With SG4, we obtain for triclinic ScICl (P1) (remark: doubtful: the average over energy may be far from the value at the Fermi level itself, and can even change the other way) a DOS within ~0.4 eV of EF of 0.675 states/eV per atom. Calculations on Mg6SiGe3 (Immm) with r2SCAN yield a volumetric mass density of 3.338 g/cm³, a nearest-neighbor distance averaged over all atoms of 2.650 Å, a unit cell dimension a of 8.072 Å, a cell length b of 9.815 Å and a cell parameter along the c axis of 9.840 Å.